Compound  System  Method  Length of the new Ta-N bond in the product [Å]  Length of the new H-O bond in the product [Å]
α-cristobalite SiO2(101) with 4.9 single silanols per nm²  reaction O-TaCl4* + NH3 → O-TaCl3(NH2)* + HCl (co-reactant's ligand exchange; following O-H* + TaCl5 → O-TaCl4* + HCl; the grafted Ta is bonded to one O and one OH of the surface), 1.63 nm² cell  r²SCAN+rVV10  1.92  0.96